Calculated properties

GGA-PBEsol gives an atomically thin sheet of Mo₂SSeTe₂ (remark: doubtful) an ionization energy of 5.1 eV.